Computed values

According to DFT (PBEsol), diffusion of interstitial Pd in β-Si3N4 (path: the lowest for long-range travel along one line, charge 0) (remark: not checked against measurements) has a migration barrier of 0.30 eV, a migration volume (positive if pressure raises the barrier) of 0.1 Å³, a slope of the migration barrier with tensile biaxial strain in the (001) plane of -24 meV/% and a slope of the migration barrier with tensile strain under uniaxial stress along [100] of -7 meV/%.
According to hybrid DFT (HSE06), diffusion of interstitial As in 4H-SiC (path: the lowest for long-range travel within one plane, charge +1) (remark: a change of spin could lower the barrier; not checked against measurements) has a migration barrier of 3.09 eV.
At the RPBE level, the Al adatom on Al-terminated A15 Mo3Al(110) (ideal cut, lowest-energy termination) (remark: the same calculation in r2SCAN missed its lab check on pure metals' adatoms; uses lower magnetic states in which it wasn't relaxed; this ideal face wouldn't be stable in equilibrium) shows a migration barrier (along [001]) of 0.79 eV and a migration barrier (across [001]) of 1.19 eV.
At the PBEsol on r²SCAN geometries level, diffusion of interstitial Cu in AlTiN2 (space group No. 141) (an ordered alloy) (remark: not checked against measurements) shows a migration barrier (in all three dimensions) of 0.99 eV and a solution energy at the highest saddle (against bulk Cu) of 8.55 eV.
At the DFT (PBEsol) level, the hafnium adatom on the silicon-terminated (021) face of C49-phase HfSi2 (ideal cut) (remark: the same calculation in r2SCAN missed its lab check on pure metals' adatoms; a lower path may exist; another, rearranged cut of this plane is lower; this ideal face wouldn't be stable in equilibrium) shows a migration barrier (along [100]) of 1.50 eV, an activation energy of diffusion, formation plus migration (along [100], stoichiometric crystal at 300 °C) of 3.39 eV, a migration barrier (across [100]) of 2.01 eV and an activation energy of diffusion, formation plus migration (across [100], stoichiometric crystal at 300 °C) of 3.91 eV.
According to RPBE, interstitial Zr in Al3Zr (space group Pm-3m) (remark: the same calculation in r2SCAN missed its lab check on diffusion in compounds) has a migration barrier of 1.85 eV and an activation energy of diffusion, formation plus migration (stoichiometric crystal at 300 °C) of 5.00 eV.
At the RPBE level, the Ru adatom on Al/Ru-terminated Os2Al3-type Ru2Al3(110) (ideal cut) (remark: the same calculation in r2SCAN missed its lab check on pure metals' adatoms; its lowest form is Ru on Al's site plus Al adatom; uses lower magnetic states in which it wasn't relaxed; this ideal face wouldn't be stable in equilibrium) shows a migration barrier (along [-110]) of 0.92 eV, an activation energy of diffusion, formation plus migration (along [-110], stoichiometric crystal at 300 °C) of 2.38 eV, a migration barrier counted from the lowest metastable state on its path (along [-110]) of 0.37 eV, a saddle-point energy relative to the unreconstructed defect (along [-110]) of 0.50 eV, a migration barrier (across [-110]) of 1.16 eV and an activation energy of diffusion, formation plus migration (across [-110], stoichiometric crystal at 300 °C) of 2.62 eV.
At the optB86b-vdW on r²SCAN geometries level, Ag diffusing by the vacancy mechanism in TiSi2 (space group No. 70) (on Ti's site, paired with a vacancy of Ti, axes a < b < c) (remark: not checked against measurements; an upper bound; activation energies built on it missed their lab check) shows a migration barrier (in all three dimensions) of 4.05 eV and a top of the highest hop in which the guest moves (above the lowest guest-vacancy pair) of 3.40 eV.
According to PBEsol on r²SCAN geometries, Ru migration by the vacancy mechanism in NiSi (space group Pnma) (on Ni's site, paired with a vacancy of Ni, axes b < a < c) (remark: not checked against measurements; activation energies built on it missed their lab check) has a migration barrier (along [100]) of 2.74 eV, a upper bound on the migration barrier (in all three dimensions) of 2.91 eV and a top of the highest hop in which the guest moves (above the lowest guest-vacancy pair) of 2.91 eV.
According to DFT (PBEsol), the Lu adatom on Lu-terminated CrB-type LuSi(010) (ideal cut, lowest-energy termination) (remark: the same calculation in r2SCAN missed its lab check on pure metals' adatoms; uses lower magnetic states in which it wasn't relaxed; this ideal face wouldn't be stable in equilibrium) has a migration barrier (along [001]) of 0.50 eV, an activation energy of diffusion, formation plus migration (along [001], stoichiometric crystal at 300 °C) of 3.00 eV, a migration barrier (across [001]) of 0.96 eV and an activation energy of diffusion, formation plus migration (across [001], stoichiometric crystal at 300 °C) of 3.46 eV.
According to DFT (r2SCAN), Li migration by the vacancy mechanism in TaSi2 (space group P6222) (on Si's site, paired with a vacancy of Si) (remark: not checked against measurements; a lower, disordered structure isn't counted; activation energies built on it missed their lab check) has a migration barrier (along [001]) of 0.70 eV, a upper bound on the migration barrier (in all three dimensions) of 1.41 eV and a top of the highest hop in which the guest moves (above the lowest guest-vacancy pair) of 0.24 eV.
At the DFT (PBEsol) level, diffusion of interstitial Sb in zinc blende Si0.5Ge0.5 (an ordered alloy, path: the lowest for long-range travel within one plane, charge -1) (remark: not checked against measurements) shows a migration barrier of 0.74 eV.